DFT results

Within LDA, a Ge4Si3C(11-20) slab [P3m1, No. 156] (5.6 Å film) (remark: doubtful: it includes the strain energy of another functional's geometry) is found to have a surface energy γ of 0.72 J m-2.
a Ti6C5N(010) slab [C2/m, No. 12] (9.0 Å film) was studied in r2SCAN (remark: doubtful: it includes the strain energy of another functional's geometry), where its surface energy γ equals 4.07 J m-2.
a KLaPdO3(100) slab [C2/m, No. 12] (19.6 Å film) was studied in revPBE (remark: doubtful: it includes the strain energy of another functional's geometry), where its surface energy γ equals 0.40 J m-2.
a MnP-type IrSi(001) slab [Pnma, No. 62] (9.5 Å film) was studied in revPBE (remark: doubtful: it includes the strain energy of another functional's geometry), where its surface energy γ equals 2.14 J m-2.
Within PBEsol, the (100) surface of TiNbCu2 [P2/m] (14.4 Å film) is found to have a surface energy γ of 2.36 J m-2.
a LaGa2(11-20) slab [P6/mmm, No. 191] (10.7 Å film) was studied in PBEsol, where its surface energy γ equals 1.36 J m-2.
a Ta2VC3(100) slab [Immm, No. 71] (9.2 Å film) was studied in PBE (remark: doubtful: it includes the strain energy of another functional's geometry), where its surface energy γ equals 3.26 J m-2.
The (10-10) surface of Ti3CN2 [P-3m1] (5.2 Å film) was studied in MACE-MPA-0 (machine-learned potential), where its surface energy γ equals 3.20 J m-2.
The (10-10) surface of Ta2ZrN3 [P-62m] (9.2 Å film) was studied in optB88-vdW (remark: doubtful: it includes the strain energy of another functional's geometry), where its surface energy γ equals 3.07 J m-2.
a NaBiS2(11-20) slab [R-3m, No. 166] (8.0 Å film) was studied in LDA (remark: doubtful: it includes the strain energy of another functional's geometry), where its surface energy γ equals 0.54 J m-2.
The (001) surface of PtSnS [P213] (6.1 Å film) was studied in PBE, where its surface energy γ equals 0.43 J m-2.
Within PBE, an IrNiSi2(100) slab [Pmn21, No. 31] (3.5 Å film) is found to have a surface energy γ of 1.79 J m-2.
Within PET-OMAD-S (machine-learned potential), a GaSb(110) slab (8.6 Å film) is found to have a surface energy γ of 0.52 J m-2.
a MoFePtNi(110) slab [P4mm, No. 99] (5.7 Å film) was studied in PBE, where its surface energy γ equals 2.35 J m-2.
Within PBE, an InAlPSb(11-20) slab [P3m1, No. 156] (8.5 Å film) is found to have a surface energy γ of 0.22 J m-2.
a ScAlN2(11-20) slab [P3m1, No. 156] (8.4 Å film) was studied in PBE, where its surface energy γ equals 1.40 J m-2.